Calculated properties

Sr2Rh2Si in C2/c was studied in r²SCAN, where its bulk elastic modulus equals 60 GPa. Within r²SCAN, La2CuTi3O10 in I-4m2 is found to have a bulk elastic modulus of 147 GPa. C₁₄H₁₅N₃O in P2₁ was studied in r²SCAN+rVV10, where its bulk elastic modulus equals 13 GPa. Within r²SCAN+U, Ba₃CrTi₂O₉ in C2/m is found to have a bulk elastic modulus of 174 GPa.